HISS predicts that a Ga vacancy near the Al<sub>2</sub>O<sub>3</sub>/In<sub>0.5</sub>Ga<sub>0.5</sub>As(001) (As-terminated) interface (d = 8.4 Å from interface 2 into In<sub>0.5</sub>Ga<sub>0.5</sub>As, bottom As-terminated (001) face of In<sub>0.5</sub>Ga<sub>0.5</sub>As facing Al<sub>2</sub>O<sub>3</sub>, 4-fold As coordination) (remark: one site in one model; shallow levels aren't counted; the defect moves or rebonds away from this site) has an energetically favoured charge state with E<sub>F</sub> at the top of the In<sub>0.5</sub>Ga<sub>0.5</sub>As valence band of 1 e and a q(E<sub>F</sub> = E<sub>CBM</sub>), In<sub>0.5</sub>Ga<sub>0.5</sub>As of -3 e.